r²SCAN+rVV10 predicts that the reaction Si-O + CH3OH → Si-OCH3 + H-O of one molecule with one Si-O bond in amorphous SiOCN with 11 at.% H (Si40O40N18C10H14 model) (at one 1.6 Å bond picked as typical, with the attacked Si bonded to 3 O and 1 C, and the leaving O to 2 Si at an angle of 120° to the bond, before the molecule comes) (remark: the glass is a bond-switching model) has a QTAIM charge of the attacked Si center of 3.14 e and a net atomic charge of the leaving O from Bader analysis of -1.64 e.

r²SCAN+rVV10 gives the reaction Si-CH3 + H2S → Si-SH + CH4 of one molecule with one Si-CH3 bond in methyl-terminated OSG (SiCOH) with Me/Si ≈ 0.33 (Si30C10O55H30 cell) (at one 1.84 Å bond picked for a low product, with the attacked Si bonded to 3 O and 1 C, and the leaving C to 3 H and 1 Si at angles of 110°, 111° and 112° to the bond, with the molecule beside it, before it reacts) (remark: the glass is a bond-switching model) a QTAIM charge of the attacked Si center of 3.15 e, a net atomic charge of the leaving C from Bader analysis of -0.82 e, a Bader charge on the S atom of the molecule of 0.05 e and a partial charge (Bader) on the transferred H of -0.02 e.

r²SCAN+rVV10 predicts that the reaction Si-Si + CH3OH → Si-OCH3 + H-Si of one molecule with one Si-Si bond in hydrogenated amorphous silicon, with 10% H (modelled as H12Si108) (at one 2.36 Å bond picked as typical, with the attacked Si bonded to 4 Si, and the leaving Si to 4 Si at angles of 88°, 102° and 111° to the bond, in the product) (remark: a learned potential made the glass) has a QTAIM charge of the attacked Si center of 0.68 e, a net atomic charge of the leaving Si from Bader analysis of 0.73 e, a Bader charge on the O atom of the molecule of -1.39 e and a partial charge (Bader) on the transferred H of -0.64 e.